Calculations on V4GaSiN2 (P-6m2) with DFT-LDA (remark: doubtful: it includes the strain energy of another functional's geometry) yield a formation energy of -1.03 eV/atom.
Calculations on Cu$_{3}$Ni (#194) with MS-B86bl (remark: doubtful: it includes the strain energy of another functional's geometry) yield a formation energy of 0.04 eV/atom.
Calculations on TaZrWMo (#216) with TM yield a formation energy of 0.04 eV/atom.
Calculations on Ba2BN2H (R-3m) with DFT-LDA yield a formation energy of -1.20 eV/atom.
Calculations on In$_{3}$SbTe$_{2}$ (IST) (#164) with DFT-LDA yield a formation energy of -0.24 eV/atom.
Calculations on Hf2SnS4Se2 (P3m1) with rVV10 yield a formation energy of -1.18 eV/atom.
Calculations on Sn$_{2}$Ge$_{9}$C (#156) with HSE06 hybrid DFT yield a formation energy of 0.33 eV/atom.
With SG4, we obtain for KNa$_{2}$Au$_{3}$Sb$_{2}$ (#166) a formation energy of -0.34 eV/atom.